Calculated properties

1. AlAs(110)/CuAlSe2(110) interface: r²SCAN+rVV10 valence band offset of the film with respect to the substrate -0.18 eV
2. ZnWO4(010)/trigonal La2O3(0001) interface: r²SCAN+rVV10 with HSE06 band edges valence band offset of the film with respect to the substrate -1.17 eV, conduction band offset of the film with respect to the substrate -2.10 eV
3. La2O2Se(01-11)/Ba2SnO4(001) interface: r²SCAN+rVV10 with HSE06 band edges valence band offset of the film with respect to the substrate 1.24 eV, conduction band offset of the film with respect to the substrate 0.08 eV
4. PbSe(111)/Li2PdO2(001) interface: r²SCAN+rVV10 with HSE06 band edges valence band offset of the film with respect to the substrate 1.40 eV
5. Ca3WO6(001)/Li2Se(110) interface: r²SCAN+rVV10 with HSE06 band edges valence band offset of the film with respect to the substrate -2.45 eV, conduction band offset of the film with respect to the substrate -1.51 eV
6. InP(110)/LiAlGe(110) interface: r²SCAN+rVV10 with HSE06 band edges valence band offset of the film with respect to the substrate -1.28 eV, conduction band offset of the film with respect to the substrate -0.22 eV
7. SnO2(101)/CaPdF6(11-20) interface: r²SCAN+rVV10 with HSE06 band edges valence band offset of the film with respect to the substrate 1.98 eV, conduction band offset of the film with respect to the substrate 0.40 eV
8. ZrSe3(001)/cubic LaAlO3(110) interface: r²SCAN+rVV10 with HSE06 band edges valence band offset of the film with respect to the substrate 1.33 eV, conduction band offset of the film with respect to the substrate -2.59 eV
9. InPO4(001)/Cu3TaS4(110) interface: r²SCAN+rVV10 with HSE06 band edges valence band offset of the film with respect to the substrate -1.49 eV, conduction band offset of the film with respect to the substrate 0.19 eV
10. InP(110)/IrF3(10-14) interface: r²SCAN+rVV10 with HSE06 band edges valence band offset of the film with respect to the substrate 0.46 eV, conduction band offset of the film with respect to the substrate -1.39 eV
11. P-3m1 Rb2PtC2(10-10) on P-4m2 AlGaAs2(100) [zincblende (110)]: r²SCAN+rVV10 with HSE06 band edges valence band offset of the film with respect to the substrate 1.17 eV, conduction band offset of the film with respect to the substrate 0.90 eV
12. ZnSe2(100)/LaOF(001) interface: r²SCAN+rVV10 with HSE06 band edges valence band offset of the film with respect to the substrate 2.32 eV, conduction band offset of the film with respect to the substrate -2.42 eV
13. cubic GeTe(100)/LiZnP(110) interface: r²SCAN+rVV10 with HSE06 band edges valence band offset of the film with respect to the substrate 0.52 eV, conduction band offset of the film with respect to the substrate -1.05 eV
14. ZnSnAs2(110)/BeTe(110) interface: r²SCAN+rVV10 with dielectric-dependent hybrid r²SCAN band edges (remark: not checked against measurements) valence band offset of the film with respect to the substrate 0.51 eV, conduction band offset of the film with respect to the substrate -1.59 eV
15. BaSnF6(11-20)/Sb2TeSe2(0001) interface: r²SCAN+rVV10 with HSE06 band edges valence band offset of the film with respect to the substrate -6.05 eV, conduction band offset of the film with respect to the substrate 1.19 eV
16. InSbS3(001)/MoO3(100) interface: r²SCAN+rVV10 with HSE06 band edges valence band offset of the film with respect to the substrate 2.47 eV, conduction band offset of the film with respect to the substrate 1.41 eV